Simulation summary

Task: estimate the HSE06 result for a near-interfacial V_O center in the SiO2 (amorphous)/β-Ga2O3(-201) stack (1.0 Å deep, β-Ga2O3 side of interface 1) (remark: one site in one model; this method missed its lab check).
Answer: transition level above valence band of β-Ga2O3 (+2/0) 2.45 eV

Q: What does RPBE//rev-vdW-DF2 give for SiHCl3 adsorbed on Si-terminated Mo3Si(110) precovered with 8.9 Cl per nm² (1.35 nm² cell) (remark: the same calculation in rev-vdW-DF2 missed its lab check on clean surfaces)?
A: The adsorption energy (negative if bound) is 0.11 eV.

Q: What does r2SCAN give for missing O atom with 2 F atoms added, near the boundary of amorphous ZrO2 on amorphous Al2O3 (distance from interface 1 into the amorphous Al2O3: 0.1 Å) (remark: one site in one model; the glass itself may hold the carrier; a nearby site is lower; a lower state of another sort isn't counted; includes a wider rearrangement of the stack; involves a charge at which the stack's own anions bond to each other; its depth differs with its charge; the same calculation in HSE06 missed its lab check)?
A: The transition level above valence band of amorphous ZrO2 (+2/0) is 0.08 eV.

Task: estimate the HSE06 result for Hf on Si's site next to interstitial Na in alpha-quartz SiO2 (space group P3221) (charge 0, spin 1/2, about C1 symmetry, nucleus: Si with 4 O at 1.58 to 1.64 Å, 3.52 Å from the atom with the most spin) (remark: this charge is never the stable one; the isotropic part lacks core polarization).
Answer: isotropic ²⁹Si hyperfine coupling a -7.67 MHz and axial ²⁹Si hyperfine coupling b (A∥ = a + 2b) -0.75 MHz

Task: estimate the RPBE//rev-vdW-DF2 result for the elementary step cyclo[CH(O)CH2CH2CHCHCH2CH2CH]* + O* -> cyclo[C(O)CH2CH2CHCHCH2CH2CH]* + OH* on the Pt(111) surface (remark: not checked against measurements).
Answer: reaction energy (each species adsorbed separately) -1.05 eV

Task: estimate the r2SCAN+rVV10 result for the band of the skeletal bend at CH bonded to two C and Pt (mixed with the skeletal bend at Pt bonded to eight C; bend of CH bonded to two C and Pt; one mode per cell) at the reacting site after the step Pt(MeCp)Me3 → C9H15Pt* + H* (Pt(MeCp)Me3 dissociates at a C-H bond of the ring's methyl) on bare Ir(111) (1.0 nm² cell) (remark: such values missed their lab check in r2SCAN+rVV10; the product may have lower forms).
Answer: harmonic wavenumber 818 cm-1

Q: What does r2SCAN+rVV10 give for an orthorhombic (Pca2_1) ZrO2(001) ferroelectric capacitor with Ti-terminated TiN(111) electrodes at zero bias (8 cation planes thick, rock-salt TiN strained to fit the film, abrupt single-domain model, polarization counted from cubic fluorite, with 1/2 H added for each outermost cation at its top interface, polarized toward the top interface) (remark: not checked against measurements)?
A: The out-of-plane polarization in the film's middle as a share of the bulk's is 93 %.

Task: estimate the r2SCAN+rVV10 with PBEsol's Born charges and ε∞ result for perovskite BaTiO3:La,Al (1 La_Ba + 1 Al_Ti per 8 f.u.) (single-domain crystal at 0 K modeled by one zero-stress SQS, strain held fixed, space group R3m, pseudocubic lattice constants a ≤ b ≤ c) (remark: this method missed its lab check; seems to include a switch that may be irreversible; the cell is polar, so this may be a frozen ferroelectric's response).
Answer: permittivity between fields of ±1 MV/cm (along c) 217, polarization induced by 1 MV/cm (along c, in the stiffer sense) 6.02 μC/cm², energy density stored at 1 MV/cm (along c, in the stiffer sense) 2.79 J/cm³, polarization induced by 1 MV/cm (along c, in the softer sense) 32.30 μC/cm² and energy density stored at 1 MV/cm (along c, in the softer sense) 5.50 J/cm³

Task: estimate the LAK on r2SCAN geometries result for an O atom (neighbours Ga at 1.85 Å (which has 4 O), Zn at 1.91 Å (3 O), Ga at 1.92 Å (3 O); 3.11 Å from the defect) at an O vacancy with two H 3.0 Å away (charge +1; as H2; the missing O was bonded to 1 Ga and 2 Zn; the metals nearest to the vacant site are Ga at 1.8 Å, Zn at 2.6 Å, Zn at 2.8 Å, In at 3.1 Å and Ga at 3.7 Å) in amorphous InGaZnO4 of low density (4.75 g/cm³) (remark: not checked against measurements; a learned potential made the glass; the structure isn't a minimum in HSE06; this form is never the stable one in HSE06).
Answer: isotropic ¹⁷O hyperfine coupling -101 MHz, principal ¹⁷O hyperfine value (smallest in size) -88.0 MHz, principal ¹⁷O hyperfine value (middle in size) -88.0 MHz and principal ¹⁷O hyperfine value (largest in size) -127 MHz

Task: estimate the r2SCAN molecular dynamics result for the recoil ejection of HfF4 from the surface of fluorinated m-HfO2(001) with 7.6 bridging F nm⁻², plus 0.9 nm⁻² O → 2 F replacements (E_kick = 12.74 eV away from the surface along its normal, on HfF4 as a whole incl. bridging ligands, single run, 3 Hf-O and 3 F-Hf anchoring bonds, Hf 1.70 Å below the topmost atom, 1.06 nm² cell, 0 K) (remark: may be off, as the trajectory didn't conserve energy well).
Answer: kinetic energy of the HfF4 along the normal (at 193.33 fs) 2.00 eV and kinetic energy of the HfF4 along the normal (at 234.68 fs) 1.90 eV

Q: What does r2SCAN give for a Zn atom (bonded to 3 O; to 4 O without the defect; 1.85 Å from the defect) at an O vacancy with one H 2.7 Å away (charge -1; as H on metal; the missing O was bonded to 2 In and 2 Zn; the metals nearest to the vacant site are In at 1.7 Å, Zn at 1.9 Å, In at 2.0 Å, Zn at 2.7 Å and Ga at 3.6 Å) in amorphous oxide with a metal composition of In:Ga:Zn = 5:1:6 (remark: not checked against measurements; a learned potential made the glass; it may ionize in a larger cell; metals trap two of the electrons, and in HSE06 such forms are almost never as stable as charge +1; without the cell's charged background, about 0.2 eV higher per unit of positive charge; with the core hole its sign may differ)?
A: The initial-state Zn 1s binding-energy shift (relative to its element's mean in the defect-free film) is 0.50 eV and the initial-state Zn 1s binding-energy shift (relative to the same atom without the defect) is 0.58 eV.

Task: estimate the rev-vdW-DF2//r2SCAN+rVV10 result for the etch step (*Si)(*SiH)2Si(OH) + H2O2(g) → (*Si)(*SiH)Si(OH)2 + *SiH(OH) (H2O2 breaking the Si-Si chain bond) on H-covered Si(110) with one adatom bound to each topmost Si (periodic slab with a lateral area of 1.25 nm²) (remark: not checked against measurements).
Answer: reaction energy (from the separated reactants to the product) -3.84 eV